Computed values

When PuPt (Cmcm) is calculated with DFT (r2SCAN), the DOS near EF (about ±0.2 eV) is 1.456 states/eV per atom, the average electron speed at the Fermi level is 2.347 10⁵ m/s, the spin polarization P close to the Fermi level is 66.98 % and the largest local spin magnetic moment μ_spin is 5.063 μ_B.
When the (10-10) hexagonal Zr2PdAl3 surface (P6_3/mmc, #194) (slab thickness = 9.2 Å) is calculated with DFT (r2SCAN), the DOS near EF (about ±0.2 eV) is 0.899 states/eV per atom.